Simulation summary

crystal & space group & case & theory & remark & result \\
\hline
CdBeS2 & Pna21 & (010) surface, another cut & r2SCAN+rVV10 & - & surface energy σ 0.66 J m-2 \\
Ti$_{7}$W$_{6}$O$_{30}$ & No. 143 & - & r2SCAN & - & compression modulus 91 GPa \\
(110)-oriented Ni(BF$_{4}$)F surface & No. 15 & - & r2SCAN+U+rVV10 & - & surface energy σ 0.37 J m-2 \\
ScTaMnCo3 & R3m & (12-32) surface & r2SCAN & - & surface energy σ 2.36 J m-2 \\
Mg2FeMoN4 & Pc & - & r2SCAN & - & total magnetic moment per atom 0.00 μB/atom \\
Ti$_{2}$BO & No. 47 & - & r2SCAN & - & maximum local magnetic moment 0.32 μB; magnetic polarization J 0.00 T; abs((N_↑ − N_↓)/(N_↑ + N_↓)) at E$_{F}$ 0.00 %; energy advantage of parallel spin alignment over the best alternative arrangement -6 meV per magnetic atom \\
KVO$_{3}$ (potassium metavanadate) & No. 57 & (130) slab & r2SCAN+U+rVV10 & perhaps lowered by a distortion & surface energy σ 0.46 J m-2 \\
KLiMn2As2 & P4/nmm & - & r2SCAN & - & weighted surface energy of the Wulff shape 0.28 J m-2; area fraction of the dominant facet family in the Wulff shape 75 %; equilibrium morphology flatness 5.31; elongation of the equilibrium crystal shape 1; sphericity of the equilibrium crystal shape 0.59; 5 nm particle formation energy -0.623 eV atom⁻¹ \\
(110)-oriented Ti$_{2}$MoHg surface & No. 225 & - & r2SCAN+rVV10 & - & WF 4.56 eV \\
LuYTe$_{3}$ & No. 160 & - & HSE06+D3 & - & computed minimum direct band gap 2.10 eV; computed E$_{g}$ (with SOC) 0.93 eV; calculated density 6.80 g/cm3; decomposition energy ΔE$_{d}$ (compound minus competing phases) 92 meV atom⁻¹ \\
CuMgO2 & Cmme & - & r2SCAN+U & - & volume 9.4 Å^3/atom \\
Na$_{6}$Ca(SO$_{4}$)$_{4}$ & No. 5 & - & HSE06 & - & computed VBM–CBM gap 7.32 eV \\
Pt$_{4}$BeGe$_{2}$Si & No. 4 & - & PBEsol & - & compression modulus 182 GPa \\
ThCr2Si2-type Co2NdSi2 & - & - & r2SCAN & - & compression modulus 141 GPa \\
GaNaTe2 & I-42d, No. 122 & - & r2SCAN+rVV10 & - & computed minimum direct band gap 1.97 eV \\
Cd2Cr3IrS8 & P4332 & (100) surface & the study of adsorption in HSE06 (starting from r2SCAN's structures) & - & HSE06-calculated hydrogen adsorption energy ΔE_H -0.35 eV \\
Ti$_{16}$N$_{17}$ & No. 187 & - & r2SCAN & - & total magnetic moment per atom 0.00 μB/atom \\
(0001)-oriented Ti$_{5}$Ge$_{2}$Ta$_{2}$N$_{10}$ surface & No. 164 & - & r2SCAN & - & surface energy σ 0.06 J m-2 \\
Nb$_{4}$N$_{5}$ & No. 87 & dilute Cu impurity & r2SCAN & - & copper heat of solution 1.28 eV; copper solution energy E$_{sol}$ at saturation 1.28 eV; Cu-induced volume change per dopant atom 0.5 Å^3; excess of the dissolution enthalpy at saturation over its element-referenced value 0.00 eV \\
Ti$_{2}$Cd$_{2}$O & No. 164 & - & r2SCAN & - & calculated density 7.26 g/cm3; decomposition energy ΔE$_{d}$ (compound minus competing phases) 88 meV atom⁻¹; E$_{coh}$ 3.97 eV atom⁻¹; density of states at the Fermi level 0.33 per eV per atom \\
CsSn$_{9}$Se$_{12}$S$_{6}$ & No. 164 & - & r2SCAN+rVV10 & - & formation enthalpy -0.50 eV atom⁻¹ \\
RbGaS$_{2}$ & No. 15 & - & r2SCAN+rVV10 & - & formation enthalpy -1.26 eV atom⁻¹ \\
Na$_{8}$Lu$_{4}$Bi$_{4}$HTe$_{16}$ & No. 12 & NM calculation & r2SCAN+rVV10 & - & calculated density 6.25 g/cm3; E$_{coh}$ 3.40 eV atom⁻¹; density of states at the Fermi level 0.044 per eV per atom \\
AcRu$_{2}$Ge$_{2}$ & No. 139 & - & PBEsol & - & total magnetic moment per atom 0.00 μB/atom \\
Sc$_{2}$GeSe & No. 166 & - & r2SCAN & - & total magnetic moment per atom 0.00 μB/atom \\
BaNi$_{5}$Ga$_{3}$ & No. 51 & - & r2SCAN & - & formation enthalpy -0.31 eV atom⁻¹ \\
Cs$_{2}$KYH$_{4}$F$_{2}$ & No. 139 & - & r2SCAN+U ΔSCF, scaled to measurement & - & estimated lowest 4f→5d absorption energy of Ce³⁺ 2.16 eV \\
cubic perovskite praseodymium aluminate & - & - & r2SCAN & - & weighted surface energy of the Wulff shape 1.74 J m-2; equilibrium morphology flatness 1; elongation of the equilibrium crystal shape 1; sphericity of the equilibrium crystal shape 0.97; 5 nm particle formation energy -3.401 eV atom⁻¹ \\
Ag$_{2}$MgGeO$_{4}$ & No. 10 & - & HSE06 & - & computed minimum direct band gap 2.19 eV \\
Mg11BeSi12As24 & P1 & - & r2SCANh & - & computed VBM–CBM gap 1.95 eV \\
Hf$_{8}$N & No. 58 & - & r2SCAN & - & compression modulus 126 GPa \\
(110)-oriented chalcopyrite AGS surface & No. 122 & - & HSE06, as a correction to r2SCAN+rVV10 & - & IP (HSE06) 6.51 eV; electron affinity χ of the lowest-energy surface calculated with HSE06 4.15 eV \\